Calculated properties

β-Si$_3$N$_4$(0001) with NH$_2$ and NH coverages of 6.0 and 6.0 nm⁻², band of the bend of NH bonded to Mo and N (mixed with the motion of the slab's own bonds; the lower in wavenumber of 2 such; 2 modes per cell) at the reacting site after the step N-MoF5* + N2H4 → N-MoF4(NHNH2)* + HF (earlier: MoF6 binds at N-H and loses F as HF; one surface proton had also moved), 1.5 nm² surface cell / r2SCAN+rVV10 (remark: such values missed their lab check in r2SCAN+rVV10; the product may have lower forms; less sure, as it couples to atoms that were held) / intensity-weighted band center in the harmonic approximation: 686 cm-1
aminated monoclinic-phase HfO$_2$(001) surface with 3.8 nm⁻² bridging NH$_2$ plus 3.8 nm⁻² bridging OH, gain peak (mostly the scissor of NH2 bonded to two Hf) in the infrared difference spectrum (after less before, reacting groups only, field normal to the surface, 20 cm-1 line width) of the step N-H* + HfCl4 → N-HfCl3* + HCl, 1.1 nm² surface cell / r2SCAN+rVV10 (remark: such values missed their lab check in r2SCAN+rVV10; the product may have lower forms) / ν̃_harm: 1579 cm-1
Ru(0001) with 0.25 ML of O in hcp hollows, (2×2), band of the umbrella of CH3 bonded to Al (one mode per cell) at the reacting site after the step AlMe3 → AlMe2* + Me*, 1.0 nm² surface cell / PBEsol (remark: such values missed their lab check in r2SCAN+rVV10; the product may have lower forms) / ν̃_harm: 1140 cm-1
amorphous InGaZnO$_4$ surface with 6.9 OH groups per nm², band of the rock of CH3 bonded to Si (the highest in wavenumber of 3 such; 2 modes per cell) at the reacting site before the step O-H* + O-SiMe2(NMe2)* → (O)2SiMe2* + HNMe2 (earlier: SiMe2(NMe2)2 binds at O-H and loses NMe2 as HNMe2), 1.2 nm² surface cell / rev-vdW-DF2 (remark: such values missed their lab check in r2SCAN+rVV10; one small patch, and a learned potential made the glass) / intensity-weighted band center in the harmonic approximation: 829 cm-1